Calculated properties

Q: What does GGA-PBEsol give for NbS8TaV2 (space group C2/m, No. 12)?
A: The electronic density of states near the Fermi level (within about 0.4 eV) is 0.669 states/eV per atom.

Q: What does GGA-PBEsol give for Ru5Cu2Al7 (space group P4/mmm) (remark: doubtful: the average over energy may be far from the value at the Fermi level itself, and can even change the other way)?
A: The electronic density of states near the Fermi level (within about 0.4 eV) is 0.484 states/eV per atom.

Q: What does GGA-PBEsol give for N3NbTa2 (space group Imm2, No. 44) (uniaxial [001] strain of +3.6%)?
A: The electronic density of states near the Fermi level (within about 0.4 eV) is 0.088 states/eV per atom, the total energy per atom referenced to zero strain is 23.12 meV/atom and the uniaxial tensile stress (negative in compression) is 19.38 GPa.

Task: estimate the r²SCAN result for Co2NiSi6 (space group Cmmm, No. 65).
Answer: electronic density of states near the Fermi level (within about 0.4 eV) 0.250 states/eV per atom

Q: What does r²SCAN give for C7Si5 (space group Cm, No. 8) (ε_biax = -0.5% in the (010) plane)?
A: The electronic density of states near the Fermi level (within about 0.4 eV) is 0.084 states/eV per atom, the total energy per atom referenced to zero strain is 0.721 meV/atom and the ⟨σ∥⟩ (tension positive) is -2.257 GPa.

Q: What does r²SCAN give for HfNb3O8 (space group Immm)?
A: The electronic density of states near the Fermi level (within about 0.4 eV) is 0.425 states/eV per atom.

Task: estimate the DFT-LDA result for S5Se3Sn2Ti2 (space group Pm, No. 6) (in the Zr2Sn2S5Se3 lattice).
Answer: electronic density of states near the Fermi level (within about 0.4 eV) 0.332 states/eV per atom

Task: estimate the revTPSS result for Hf2NbSi8Ti (space group Pmm2, No. 25).
Answer: electronic density of states near the Fermi level (within about 0.4 eV) 0.340 states/eV per atom

Task: estimate the AM05 result for C5GePb6 (space group P3m1, No. 156).
Answer: electronic density of states near the Fermi level (within about 0.4 eV) 0.242 states/eV per atom

Q: What does GGA-PBE give for C2N5Ti5V2 (space group R3m, No. 160) (ε_biax = +1.5% in the (0001) plane)?
A: The electronic density of states near the Fermi level (within about 0.4 eV) is 0.471 states/eV per atom, the total energy per atom referenced to zero strain is 7.013 meV/atom and the ⟨σ∥⟩ (tension positive) is 7.964 GPa.

Q: What does GGA-PBEsol give for MgO7Sn6 (space group C2/m, No. 12) (in the MgZn6O7 lattice)?
A: The electronic density of states near the Fermi level (within about 0.4 eV) is 0.242 states/eV per atom.

Q: What does DFT-LDA give for Nb2WMoS8 (space group P3m1) (remark: doubtful)?
A: The electronic density of states near the Fermi level (within about 0.4 eV) is 0.352 states/eV per atom.

Q: What does GGA-PBE give for VSi5C6 (space group P-4m2) (at 7.5 GPa)?
A: The electronic density of states near the Fermi level (within about 0.4 eV) is 0.204 states/eV per atom.

Task: estimate the rVV10 result for Bi2Se (space group P-3m1, No. 164) (ε_biax = -0.5% in the (0001) plane).
Answer: electronic density of states near the Fermi level (within about 0.4 eV) 0.519 states/eV per atom, total energy per atom referenced to zero strain 0.288 meV/atom and ⟨σ∥⟩ (tension positive) -0.318 GPa

Q: What does GGA-PBE give for C3Si2W (space group P3m1, No. 156)?
A: The electronic density of states near the Fermi level (within about 0.4 eV) is 0.268 states/eV per atom.

Task: estimate the optB88-vdW result for Ti2Ta2NbVC6 (space group Amm2) (-3% uniaxial strain along [001]).
Answer: electronic density of states near the Fermi level (within about 0.4 eV) 0.397 states/eV per atom

Task: estimate the DFT-LDA result for CoNi4Si10 (space group I4/mmm, No. 139) (uniaxial [100] strain of -2%).
Answer: electronic density of states near the Fermi level (within about 0.4 eV) 0.239 states/eV per atom

Task: estimate the GGA-PBEsol result for AsGaInN (space group Pm, No. 6).
Answer: electronic density of states near the Fermi level (within about 0.4 eV) 0.109 states/eV per atom

Task: estimate the GGA-PBE result for Al9Ir2 (space group P21/c, No. 14) (uniaxial [001] strain of -1.2%).
Answer: electronic density of states near the Fermi level (within about 0.4 eV) 0.221 states/eV per atom, total energy per atom referenced to zero strain 1.482 meV/atom and uniaxial tensile stress (negative in compression) -2.430 GPa

Task: estimate the GGA-PBEsol result for AgAuIn8Ni2 (space group P422, No. 89) (remark: doubtful).
Answer: electronic density of states near the Fermi level (within about 0.4 eV) 0.440 states/eV per atom

Task: estimate the PBE+U result for Ag2Mn3O8V (space group R-3m, No. 166).
Answer: electronic density of states near the Fermi level (within about 0.4 eV) 0.193 states/eV per atom, electron spin polarization in an energy window around EF 99.59 % and maximum atom-resolved spin moment 3.591 Bohr magnetons

Q: What does GGA-PBEsol give for MoSi8Ti3 (space group C222, No. 21) ((001) in-plane biaxial strain of +1%, no out-of-plane cell relaxation)?
A: The electronic density of states near the Fermi level (within about 0.4 eV) is 0.323 states/eV per atom, the total energy per atom referenced to zero strain is 2.959 meV/atom and the ⟨σ∥⟩ (tension positive) is 3.724 GPa.

Task: estimate the GGA-PBE result for AgAl3Cu (space group P3m1, No. 156).
Answer: electronic density of states near the Fermi level (within about 0.4 eV) 0.280 states/eV per atom

Q: What does GGA-PBE give for C5Nb3W3 (space group Cm, No. 8) (ε_biax = -0.8% in the (001) plane)?
A: The electronic density of states near the Fermi level (within about 0.4 eV) is 0.428 states/eV per atom, the total energy per atom referenced to zero strain is 2.394 meV/atom and the ⟨σ∥⟩ (tension positive) is -3.500 GPa.